Simulation summary

Calculations on Hf2N4TiZr (Pmmm, No. 47) with PET-OMat-S (machine-learned potential) yield a ΔE_f of -1.79 eV per atom. Calculations on BaO6Ta2 (C2/m, No. 12) with MACE-MPA-0 (machine-learned potential) yield a ΔE_f of -3.15 eV per atom. Calculations on Fe4HfZr (P-3m1, No. 164) with DFT-PBEsol yield a ΔE_f of -0.33 eV per atom. With rVV10, we obtain for CrPt6Sn (P4/mmm, No. 123) a ΔE_f of -0.25 eV per atom.